Simulation summary

formula, symmetry, system, functional, remark, result
La3ScO6, "Ia-3, No. 206", no spin, r²SCAN, -, mass per unit volume 5.57 g/cm³; cohesive energy 6.93 eV atom⁻¹
tau-Co21Al2B6, -, (111) face, r²SCAN, -, *COOH adsorption energy ΔE from r2SCAN -1.63 eV; *HCOO adsorption energy ΔE from r2SCAN -2.58 eV; r2SCAN adsorption energy difference (COOH minus HCOO) 0.951 eV
Mg2VN3, "Cmc21, No. 36", "neutral N vacancy, N-rich", r²SCAN, -, formation energy 3.46 eV
Sc2S3, "Fddd, No. 70", Cu at the Sc position, "the study of a defect (r2SCAN, against HSE06's band edges)", -, "formation energy of the defect with the Fermi level at mid-gap, under growth conditions that favour it 1.33 eV"
Cr3Rh7, "C2/m, No. 12", -, r²SCAN, -, "maximum magnetic moment on an individual atom 2.72 μ_B; lowest energy among non-FM spin configurations, referenced to FM -134 meV per magnetic atom"
Mg4Al, "Immm, No. 71", -, r2SCAN+rVV10, -, volume 21.0 Å³ per atom
wurtzite InSb, "P63mc, No. 186", Sn at the Sb position, a hydrogen-like model (on r2SCAN+rVV10's band mass), a hydrogen-like estimate, "acceptor ionization energy 0.03 eV; deepest defect transition level, from the nearer of the VBM and CBM 0.03 eV"
RhSn6Ir3S6, "R-3, No. 148", -, r²SCAN, -, shear modulus G 65 GPa; Young's modulus E 163 GPa
LaMnFeGe2, "I-4m2, No. 119", -, r²SCAN, -, mass per unit volume 6.93 g/cm³; energy above the convex hull of competing phases 37 meV/atom; cohesive energy 4.45 eV atom⁻¹; N(EF) 0.20 per eV per atom
Ti4CN, Imma, -, r²SCAN, -, weighted surface energy of the Wulff shape 2.04 J/m²; equilibrium morphology flatness 1.054; elongation ratio of the Wulff shape 1.03; degree of sphericity of the equilibrium crystal habit 0.88; energy of formation for a particle 5 nanometres in size -0.850 eV atom⁻¹
AgZn2BO4, "I-42m, No. 121", -, r²SCAN, -, minimum anti-site pair energy 0.99 eV
ZnInGaTe4, "I-4, No. 82", -, HSE06+D3, -, theoretical band gap 1.76 eV
BaCa3Pb2O8, Pm, -, DD-r2SCANH with spin-orbit coupling, -, DD-r²SCANH Eg(min. direct) − Eg(fundamental) 0.25 eV
Zr6C5O, "C2/m, No. 12", (131) face, "PET-MAD, on structures that it relaxed and DFT didn't", "on (131), O next to Zr, H to C and Zr", "ΔE‡(H2O* dissociation, MLIP//MLIP) 0.21 eV; MLIP transition-state energy for H2O dissociation on MLIP-relaxed structures -0.60 eV"
In3Te2, "R-3m, No. 166", (0001) face, r2SCAN+rVV10, -, electron work function 4.24 eV
KAs4O6(N3), P6/mmm, -, r2SCAN+rVV10, -, theoretical band gap 3.42 eV